| Compound | Space group | System | Functional | Remark | Result |
|---|---|---|---|---|---|
| ordered Si<sub>0.5</sub>Ge<sub>0.5</sub> | P6<sub>3</sub>/mmc | - | PET-OMat-S (machine-learned potential) | doubtful: it relaxed to a cell whose proportions differ from the given one's by over 8% | cell volume per atom 18.4 Å3/atom |
| MgCdZn<sub>4</sub>S<sub>6</sub> | R3m | +0.5% biaxial strain parallel to (11-20) | LDA | - | reciprocal of the direction-averaged inverse hole effective mass 0.545 mₑ; E<sub>strain</sub> 0.307 meV/atom; mean in-plane stress (negative in compression) 0.632 GPa |
| Al<sub>2</sub>B<sub>3</sub>N<sub>3</sub>P<sub>2</sub> | Cm | P = 20 GPa | LAK | - | computed minimum direct band gap 1.931 eV |
| Hf<sub>2</sub>Ir<sub>3</sub>Pt<sub>3</sub>B<sub>2</sub> | P4mm | - | PBE | - | cell volume per atom 15.0 Å3/atom |